Ti2Sn (P-62m), (10-11) facet / DFT-r2SCAN / surface formation energy: 1.35 J/m2
Zr5Sn2C3 (R-3m), (01-12) facet / DFT-PBEsol / surface formation energy: 1.84 J/m2
V3Al2C (P4_132), (110) facet / DFT-r2SCAN / surface formation energy: 2.39 J/m2
TbCu3Te3 (R-3), (11-23) facet / DFT-r2SCAN / surface formation energy: 0.25 J/m2
V6Fe7 (R-3m), (11-23) facet / DFT-r2SCAN / surface formation energy: 2.59 J/m2
Ca2Ni3Si2 (Pmma), (102) facet, NSP calculation / DFT-r2SCAN / surface formation energy: 1.35 J/m2
ZnInSbSe (R3m), (11-23) facet / r2SCAN+rVV10 / surface formation energy: 0.45 J/m2
Pb24Ti7SnO40 (P1), (110) surface / DFT-r2SCAN / surface formation energy: 0.55 J/m2
CuGeAsTe (R3m), (01-12) facet / RPBE / surface formation energy: 0.23 J/m2
TbMn2Ge2 (I4/mmm), (104) facet / DFT-r2SCAN / surface formation energy: 1.21 J/m2
Ta6NbW3 (P2_1/m), (113) facet / DFT-r2SCAN / surface formation energy: 2.81 J/m2
AcIr2Ga4 (Pnma), (101) facet / DFT-r2SCAN / surface formation energy: 1.13 J/m2